Calculations on YScAl2O6 (P21/c) with DFT (PBEsol) yield a formation energy of -3.19 eV per atom.
When ZnTe (F-43m) is measured, the shear modulus is 23 GPa (polycrystal, 298 K) and the Young's modulus is 60 GPa (polycrystal, 298 K). Calculations on wurtzite zinc telluride (P63mc, no. 186) with PET-OMat-S (machine-learned potential) yield a shear modulus (Hill average) of 20.93 GPa, a Young's modulus (Hill average) of 53.59 GPa, an elastic constant C11 of 70.76 GPa, an elastic constant C12 of 31.21 GPa, an elastic constant C13 of 19.00 GPa and an elastic constant C33 of 86.40 GPa.
With DFT-LDA, we obtain for Sn2Co3Mn3 (Amm2, no. 38) (biaxially strained by -1% in the (001) plane) a density of states within about 0.2 eV of the Fermi level of 1.375 states/eV per atom, a spin polarisation near the Fermi level of -25.44 % and a largest spin moment on one atom of 2.069 μB.
With DFT (PBEsol), we obtain for lanthanum yttriate (P3m1, no. 156) (-2% uniaxial strain parallel to [0001]) (remark: doubtful) a hole mass (harmonic mean over directions) of 3.342 m_e.
Calculations on BaCuSF (P4/nmm) with DFT (PBEsol) yield a static dielectric constant of 13.7.
With r2SCAN meta-GGA, we obtain for ordered Zr0.25Ti0.75Si0.75Ge0.25 (Pm, no. 6) (biaxially strained by +0.75% in the (010) plane) a calculated band gap of 0.00 eV.
With DFT (PBEsol), we obtain for titanium orthosilicate (P-3m1, no. 164) a volume of 20.4 Å³ per atom.
With DFT (PBEsol), we obtain for ordered In0.5Al0.5P (P3m1, no. 156) a lattice constant a of 3.999 Å, a lattice constant c of 6.587 Å, a density of 3.708 g/cm³ and a mean distance to the nearest neighbour of 2.412 Å.